Calculated properties

Within r2SCAN meta-GGA, a (110) slab of ScZr2 (space group Cmcm) (ScZr termination above 2 Zr) is found to have an out-of-plane displacement of outer scandium atoms (positive away from the slab centre) of -0.02 Å and an out-of-plane displacement of outer zirconium atoms (positive away from the slab centre) of -0.11 Å.
A (001) slab of CuCd2GaTe4 (space group I-42m) (half a plane of Cd termination above 2 Te) was studied in r2SCAN+rVV10, where its out-of-plane displacement of outer cadmium atoms (positive away from the slab centre) equals -1.45 Å.
Within r2SCAN+rVV10, a (011) slab of BaLaBi2S6 (space group P21/c) (S termination above S and Bi) is found to have an out-of-plane displacement of outer sulfur atoms (positive away from the slab centre) of -0.22 Å.
A (100) slab of Cs3CdCl5 (space group I4/mcm) (CsCl2 termination above CsCdCl) was studied in r2SCAN+rVV10, where its out-of-plane displacement of outer chlorine atoms (positive away from the slab centre) equals 0.02 Å and its out-of-plane displacement of outer cesium atoms (positive away from the slab centre) equals 0.04 Å.
Within r2SCAN meta-GGA, a (10-11) slab of V3Cr3Ga2 (space group R32) (half a plane of V termination above VCrGa) is found to have an out-of-plane displacement of outer vanadium atoms (positive away from the slab centre) of -0.05 Å.
Within r2SCAN meta-GGA, a (10-10) slab of Cs2HfF6 (space group P-3m1) (Cs termination above F) is found to have an out-of-plane displacement of outer cesium atoms (positive away from the slab centre) of -0.19 Å.
Within r2SCAN meta-GGA, a (010) slab of Mg(ClO4)2 (space group P21/c) (O termination above Cl and O) is found to have an out-of-plane displacement of outer oxygen atoms (positive away from the slab centre) of 0.28 Å.
Within r2SCAN meta-GGA, a (010) slab of α-PrB3O6 (2 B termination above 2 O) is found to have an out-of-plane displacement of outer boron atoms (positive away from the slab centre) of -0.39 Å.
A (100) slab of Ba3Si4 (space group P42/mnm) (half a plane of Ba termination above Si) was studied in r2SCAN meta-GGA (remark: The ionisation energy lies outside the usual range, so it may be wrong), where its out-of-plane displacement of outer barium atoms (positive away from the slab centre) equals -0.24 Å.
Within r2SCAN meta-GGA, the (103) surface of ScNi2Si2 (space group I4/mmm) (ending in Ni over Si) is found to have an out-of-plane displacement of outer nickel atoms (positive away from the slab centre) of -0.32 Å.
Within r2SCAN+rVV10, a (110) slab of Pb3P2S8 (space group P213) (half a plane of Pb2S4 termination above S) is found to have an out-of-plane displacement of outer sulfur atoms (positive away from the slab centre) of 0.04 Å and an out-of-plane displacement of outer lead atoms (positive away from the slab centre) of -0.43 Å.
Within r2SCAN meta-GGA, a (10-1) slab of Sc5Se6 (space group C2/m) (Sc5Se6 termination above Sc5Se6) is found to have an out-of-plane displacement of outer scandium atoms (positive away from the slab centre) of -0.22 Å.